First-principles data

When the recoil ejection of F from the surface of fluorinated (-111) surface of monoclinic HfO₂ with 18.3 fluorine atoms per square nanometer (outermost F atom held by 1 F-Hf bond to the surface, recoil direction 50° from the outward normal with random open azimuth, 1.31 nm² cell, 0 K) is calculated with r2SCAN (remark: not checked against measurements), the energy cost of removing a neutral fluorine atom with all atomic positions fixed is 7.15 eV.